Simulation summary

formula, case, functional, remark, smallest r(Mo–Ta) to a substrate atom [Å], maximum Mo–Ta bond distance to the substrate [Å], vertical offset Δz from the highest non-H atom of the pre-adsorption surface [Å]
uncovered (110) face of tantalum, "Mo atom (bonded to 4 Ta of the surface) of reacted MoCl5 (split into Mo (on Ta) and 5 × Cl (on Ta)), at a coverage of 0.81/nm²", r2SCAN+rVV10, other products may be lower, 2.43, 2.76, 1.7